Simulation summary

1. ytterbium cobalt nickel silicide (YbCoNiSi2) [No. 22]: MACE-MPA-0 (machine-learned potential) enthalpy of mixing ΔH_mix from the I4/mmm end members YbNi2Si2 and YbCo2Si2 0.616 meV/atom